Calculated properties

When the band of the Si-O stretch of OH bonded to Si (3 modes per cell) at the reacting site after the step O-HfCl3* + N2H4 → O-HfCl2(NHNH2)* + HCl (earlier: HfCl4 binds at O-H and loses Cl as HCl) on α-cristobalite SiO2(101) slab bearing 4.9 single silanols (≡Si-OH) per square nanometer of surface (1.6 nm² per periodic cell) is calculated with rev-vdW-DF2 (remark: such values missed their lab check in r2SCAN+rVV10; the product may have lower forms), the intensity-weighted average harmonic wavenumber is 931 cm-1.